{"formula": "freestanding (010)-oriented brookite (Pbca) TiO2 film 4 cation layers thick", "case": "indexed on a 9.2 × 5.4 × 5.1 Å cell, bare", "xc": "r2SCAN+rVV10", "remark": "not checked against measurements; these methods wrongly put other TiO2 phases below rutile", "total energy referenced to the bulk rutile structure (space group P42/mnm) [meV per cation]": 449.6, "E_rel of the parent bulk (ref. bulk rutile, P42/mnm) [meV per cation]": -15.8}